First-principles data

A germanium dopant on a nitrogen site (Ge(N)) in rhombohedral CdCN2 (R-3m) (doped with 6.25% germanium) was studied in r²SCAN, where its lattice parameter a equals 3.630 Å, its unit cell dimension c equals 14.79 Å, its average distance from the dopant site to its nearest neighbor equals 1.816 Å and its atomic volume change ΔΩ/Ω0 equals 6.468 %.
Within vdW-DF-cx, a neutral Mg-on-Ga antisite in MgRuNiGa (F-43m) (32-atom cell, from the pure elements) (remark: doubtful: it includes the strain energy of another functional's geometry) is found to have a defect formation energy of 1.17 eV.
Within PBEsol, an aluminum dopant on a zinc site (Al(Zn)) in tetragonal Rh2Zn (I4/mmm) (1/9 substitution) is found to have a ΔE_sub of -1.20 eV.
An iridium dopant on a ruthenium site (Ir(Ru)) in tetragonal CaRuO4 (I4_1/amd) (1/8 substitution) was studied in r2SCAN+rVV10, where its ΔE_sub equals 2.07 eV.
An ultrathin sheet of rhombohedral Sr2SeBr2 (R-3m) (1L) was studied in r2SCAN+D3(BJ), where its formation energy from the elements equals -2.47 eV per atom.
Within r²SCAN, tetragonal Co4ZnAl5 (P4/mmm) is found to have a lattice parameter a of 2.835 Å, a unit cell dimension c of 14.81 Å, a mass per unit volume of 6.084 g/cm^3, an average nearest-neighbour interatomic distance of 2.458 Å and a minimum interatomic distance of 2.410 Å.
Within HSE06, a (110)-oriented surface of tetragonal BaPdTe (I4_1md) (11.4-Å-thick slab) is found to have a theoretical smallest direct gap of 1.067 eV.
rhombohedral TiNbMo4Ru2 (R-3m) was studied in HSE12s, where its DOS within ~0.2 eV of EF equals 0.784 states/eV per atom.
A (10-11)-oriented surface of rhombohedral Ag4In (R-3m) (10.3-Å-thick slab) was studied in HSE06, where its electron work function equals 3.94 eV.
TmNiSb (F-43m) was studied in HISS, where its DOS within ~0.2 eV of EF equals 2.724 states/eV per atom, its spin polarisation of the electronic states near the Fermi level equals -97.28 % and its largest atomic spin magnetic moment equals 1.803 μB.
Within LDA, a (11-20)-oriented surface of trigonal RbMoTeO6 (P312) (8.0-Å-thick slab) is found to have a DOS within ~0.2 eV of EF of 0.237 states/eV per atom.
A neutral iridium vacancy (Vac(Ir)) (site 1 of 3) in monoclinic V2Ru3Ir3 (Pm) (32-atom cell, chemical potentials of the pure elements) was studied in r2SCAN+SOC, where its defect formation energy equals 3.03 eV.
Within rev-vdW-DF2, a (010)-oriented surface of monoclinic FrSeO2F (P2_1/m) (16.5-Å-thick slab) (remark: doubtful: it includes the strain energy of another functional's geometry) is found to have an E_surf of 0.23 J/m^2.
Within HISS, a neutral Si-on-Co antisite (site 2 of 2) in RuCo3Si8 (Fmmm) (24-atom cell) is found to have a DOS within ~0.4 eV of EF of 0.205 states/eV per atom.
Within HSE06, a (11-20)-oriented surface of rhombohedral GaAlAsSb (R3m) (8.4-Å-thick slab) is found to have a theoretical energy gap of 1.44 eV.
A (11-20)-oriented surface of hexagonal HfPdNiAl (P6_3mc) (10.4-Å-thick slab) was studied in HSE06, where its DOS within ~0.2 eV of EF equals 0.434 states/eV per atom.
Within r²SCAN, hexagonal Hf10In3Sb3 (P-62m) is found to have a lattice parameter a of 8.398 Å and a unit cell dimension c of 5.698 Å.
rhombohedral NaLi2WO3F3 (R3) was studied in PBEsol, where its elastic stiffness constant C33 equals 96.83 GPa, its elastic stiffness constant C44 equals 27.35 GPa, its highest Γ-point phonon frequency of the simulation cell equals 921.6 1/cm, its energy of mixing ΔE_mix (reference states: Na3WO3F3 and Li3WO3F3, both in space group R3) equals -0.823 meV/atom, its VRH Poisson's ratio equals 0.260 and its vL (polycrystal) equals 4.482 km s⁻¹.
Within r²SCAN, a (0001)-oriented surface of rhombohedral Ta4Mo3 (R-3m) (6.5-Å-thick slab) is found to have an electron work function of 3.76 eV.
A silver dopant on a rhodium site (Ag(Rh)) (12-fold site) in tetragonal Rh3Al (P4/mbm) (1/24 substitution) was studied in HSE06, where its DOS within ~0.4 eV of EF equals 0.519 states/eV per atom.
Mo substituting for W (next to 5 S and 1 Te) in W3S4Te2 (Cm) (1 in 9) was studied in TASK, where its theoretical widest DOS gap near the Fermi level EF equals 1.146 eV and its theoretical highest occupied to lowest unoccupied eigenvalue gap equals 1.146 eV.
Within MACE-MPA-0 (machine-learned potential), an indium dopant on a tin site (In(Sn)) (site 1 of 4) in orthorhombic NiAg11Sn4 (Pmm2) (1/8 substitution) is found to have a ΔE_sub of -0.10 eV.
cubic Ni3AgAl4 (Im-3m) was studied in LDA, where its volume per atom equals 12.4 A^3/atom.
A neutral Li vacancy in LiGeBiTe3 (P3m1) (24-atom cell) was studied in HSE06, where its theoretical widest DOS gap near the Fermi level EF equals 1.260 eV and its theoretical highest occupied to lowest unoccupied eigenvalue gap equals 0.000 eV.
Within EV93, the (11-20) surface of V4AuAlC2 (P-6m2) (4.3 Å film) is found to have a DOS within ~0.2 eV of EF of 0.583 states/eV per atom.
trigonal Li2SrSe2 (P-3m1) was studied in SG4, where its elastic stiffness constant C13 equals 23.52 GPa, its elastic stiffness constant C33 equals 76.43 GPa, its elastic stiffness constant C44 equals 29.38 GPa, its VRH Poisson's ratio equals 0.220, its vL (polycrystal) equals 4.420 km s⁻¹ and its polycrystalline shear wave velocity equals 2.649 km s⁻¹.
Within PBEsol, a hydrogen dopant on an oxygen site (H(O)) in geikielite (MgTiO3) (1/24 substitution) is found to have a net μ_spin per cell of 1 μB and a largest atomic spin magnetic moment of 0.340 μB.
tetragonal MgCd4S5 (I-4m2) was studied in HSE06, where its theoretical energy gap equals 2.43 eV.
Within PBEsol, a (11-20)-oriented surface of rhombohedral Ti2V2CN3 (R-3m) (5.9-Å-thick slab) is found to have an electron work function of 3.83 eV.
Within SOGGA, tetragonal Hf4C3N (P4/mmm) (remark: doubtful: it includes the strain energy of another functional's geometry) is found to have a formation energy from the elements of -1.29 eV per atom.
Within PBEsol, a (100)-oriented surface of tetragonal V5Ru2Fe (I4/mmm) (4.1-Å-thick slab) is found to have a DOS within ~0.2 eV of EF of 1.284 states/eV per atom.
A (100)-oriented surface of tetragonal Sr2Cu2CoO2Se2 (I4/mmm) (7.8-Å-thick slab) was studied in HSE06 (remark: doubtful), where its conduction band minimum below the vacuum level equals 2.96 eV.